Within LAK with a full core hole on r2SCAN geometries, an O atom (neighbours Zn at 1.98 Å (which has 4 O), In at 2.11 Å (6 O), In at 2.13 Å (6 O), Zn at 2.19 Å (5 O)) in amorphous InGaZnO4 of low density (5.53 g/cm³) (defect-free, quenched sample 1, 1 eV broadening, energy scale calibrated to ZnO's measured peak) (remark: not checked against measurements; a learned potential made the glass) is found to have a maximum cross-section σ_max of the 1st of 2 O K-edge absorption peaks of 0.74 Mb and an O K-edge XANES peak height (absolute cross section, 2nd of 2 peaks) of 1.04 Mb.